Simulation summary

Compound; Space group; Theory; Result
Sn₂C₃Cl₄; P3̄m1; r2SCAN+rVV10; "D_calc 3.33 g cm⁻³; signed distance to the hull of all other phases (positive above) 74 meV atom⁻¹; cohesive energy E_c 4.66 eV atom⁻¹; density of states at the Fermi energy 0.01 per eV per atom"
LiNiSn; P6₃/mmc; r2SCAN; "D_calc 6.70 g cm⁻³; cohesive energy E_c 3.38 eV atom⁻¹; density of states at the Fermi energy 0.384 per eV per atom"